Computed values

CdGaSbS in R3m by derived from AMSET without the carriers' screening of phonons (r2SCAN's bands fitted to HSE06's, with spin-orbit coupling), and from the phonons' Boltzmann equation (r2SCAN+rVV10) -> ZT_max (p-type, T = 600 K, κph scaled from 300 K) 0.099
Hg2GeSiP4 in I-4, gap: HSE06, wavelength: 589, thickness: 500 by r2SCAN with independent particles and HSE06's gap, at long wavelengths -> index of refraction n(λ → ∞) at the independent-particle level 3.432, static birefringence Δn (IPA) 0.044
alpha-rhombohedral B by r²SCAN -> ρ 2.48 g/cm³, energy relative to competing phases 0 meV atom⁻¹, atomization energy per atom 6.19 eV/atom [expt.: B (amorphous): density = 2.3 g/cm³ (298 to 300 K); B (β, R-3m): cohesive energy = 571.1 kJ/mol (atomization enthalpy at 298 K)]
rhombohedral LaCoO3 by r2SCAN+U -> magnetic moment 0.00 μ_B/atom [expt.: LaCoO3 (phase not stated): saturation moment per atom = 0.12 μB (10 K, tensile-strained epitaxial film on LSAT(110), magnetization curve)]
ordered Hf0.5Ti0.5O2 in P-1 by HSE -> computed smallest direct band-gap energy Eg,dir 5.10 eV, computed band gap including spin-orbit coupling 4.96 eV, ρ 7.43 g/cm³, energy relative to competing phases 26 meV atom⁻¹ [expt.: Hf0.5Ti0.5O2 (Pbcn): density = 7.21 g/cm³; Hf0.5Ti0.5O2 (orthorhombic, Pbcn): optical gap = 3.42 eV (film, annealed, indirect allowed transition, XPS Hf:Ti 0.38:0.62, optical absorption)]
monazite-type CaSeO4 in P21/c, (001) surface by r²SCAN -> γ_surf 0.42 J m-2
Pb2B2O5 in P21/c by r2SCAN+rVV10 -> atomic volume 13.7 A^3/atom
Tl2BaTe2 in R-3m by r2SCAN+rVV10 -> G-modulus 14 GPa, modulus of elasticity 35 GPa
rhombohedral Ca3SiO5, (0001) surface plane by r²SCAN (remark: may be polar) -> γ_surf 1.29 J m-2
Y2O2(O2) in C2/m by HSE -> lattice thermal conductivity κa at 300 K (Boltzmann transport, HSE06 hybrid functional) 17.56 W m⁻¹ K⁻¹, b-axis lattice thermal conductivity at 300 K (HSE06, phonon BTE) 17.84 W m⁻¹ K⁻¹, lattice thermal cond. κ_latt ∥ c (T = 300 K, HSE06, Boltzmann eq.) 15.27 W m⁻¹ K⁻¹, κ-weighted median phonon MFP (HSE06, BTE, 300 K) 43.4 nm, direction-averaged LTC in the isotopically pure limit at 300 K (phonon BTE at the HSE06 level) 16.95 W m⁻¹ K⁻¹, fractional four-phonon scattering rate Γ4/Γ_tot of heat-carrying phonons at 300 K from the HSE06 Boltzmann transport equation (BTE) 3.3 %
Y3Cu2 in Cmmm by r2SCAN+rVV10 -> heat of formation -0.15 eV/atom
Zr2Hg in I4/mmm by r²SCAN -> heat of formation -0.20 eV/atom
Tm5Co2Au in I4/mcm by r²SCAN (remark: 4f moments left out) -> magnetic moment 0.00 μ_B/atom
RbCO2N4 in C2/c by HSE -> heat of formation -0.10 eV/atom
ZnInAsS in R3m, temperature: 600, bands: hse06, carriers: holes, doping: 19 by strained cells' levels (r2SCAN, without spin-orbit coupling) -> deformation potential E_def of the valence band 3.6 eV
Co2FeO4 in Imma, temperature: 300, grain: 50 by Boltzmann equation in PET-OMat, on a structure that the potential relaxed and DFT didn't (remark: without scattering by spins) -> BTE-calculated LTC along the b axis at 300 K using a machine-learning force field (MLFF) 26.00 W m⁻¹ K⁻¹, lattice contribution to the c-axis thermal conductivity at 300 K from Boltzmann transport theory with a machine learning potential (MLP) 26.69 W m⁻¹ K⁻¹, orientationally averaged lattice thermal conductivity κ_lat with grain-boundary scattering (d = 50 nm, T = 300 K, ML potential, BTE) 9.49 W m⁻¹ K⁻¹
La2B4O9 in P-1, (110) surface by r2SCAN+rVV10 -> γ_surf 1.01 J m-2
Sc2CSb in P63/mmc, (10-10) surface plane by r²SCAN -> γ_surf 1.09 J m-2
CuAu-ordered GaAs0.5P0.5 in P-4m2 by the RPA on the bulk modulus (on r2SCAN's orbitals) -> RPA bulk modulus 83 GPa
ordered Sc4.5Al1.5N in P-3m1 by r²SCAN -> G-modulus 60 GPa, modulus of elasticity 148 GPa
La2Si3O9 in P-1, element: O, site: O2 by BSE on r2SCAN -> energy of the first O K-edge peak below the conduction band minimum (BSE) 0.5 eV, oxygen K-edge XANES linear dichroic signal 2.15 Mb
Ti4AgIn in Cmmm, (151) surface by r²SCAN -> γ_surf 1.83 J m-2
KNd(SO4)2 in P-1 by HSE (remark: 4f levels left out) -> computed smallest direct band-gap energy Eg,dir 7.62 eV
ordered Mg0.5Zn0.5Ga in P4/mmm by r²SCAN -> ρ 5.63 g/cm³, energy relative to competing phases 81 meV atom⁻¹, atomization energy per atom 2.26 eV/atom, density of states at the Fermi energy 0.31 per eV per atom
HfIrCu in Pnma by r²SCAN -> phonon-limited resistivity along the most conductive direction at 300 K 20.91 μΩ cm, ratio of the largest to the smallest principal resistivity 2.48, phonon-limited resistivity at 77 K from the Ziman formula (r2SCAN) 6.39 μΩ cm, temperature coefficient of resistivity (TCR) due to electron-phonon scattering at 300 K, calculated with r2SCAN 0.345 % per K, Drude relaxation time at 300 K (r2SCAN) 8.6 fs, plasma energy ħω_p (r2SCAN) 4.29 eV
La2Hf2O5S2 in I4/mmm by r²SCAN -> ρ 6.62 g/cm³, energy relative to competing phases -11 meV atom⁻¹, atomization energy per atom 7.15 eV/atom
K2Mg2O3 in P21/c, (011) surface plane by r²SCAN -> γ_surf 0.70 J m-2
ordered ZnSe0.2S0.8 in I-4m2 by HSE06+D3 -> heat of formation -0.93 eV/atom
Ca2MnWO6 in P21/c by r2SCAN+U -> computed Kane energy at the minimum direct band gap 0.00 eV, computed absorption onset relative to the band gap 0.10 eV, birefringence value (Δn) at λ = 589 nm 0.055, n at 589 nm 2.45
Mg3ZnS4 in P-43m by a photodiode's simulation (drift-diffusion, with HSE06's gap and AMSET on r2SCAN's bands) -> bandwidth-efficiency product 0.00 GHz, quantum efficiency at a wavelength of 355 nm 0.00 %
ScFe2B2 in Cmmm by r2SCAN+DMFT at 600 K with a fixed double counting -> T_vis of a 10 nm metal film from DMFT 26 %, energy gap of the paramagnetic phase in the DMFT optical-response calculation 0.0 eV, DMFT optical spectral weight below 0.5 eV relative to band theory 93 %, DMFT absorption coefficient at 5000 nm 21.3 per μm, 5000 nm optical reflectivity within DMFT 80 %, solar absorptance αs of a planar surface (DMFT) 48.3 %
ScNbSi in Pnma, (101) surface by r²SCAN -> γ_surf 1.65 J m-2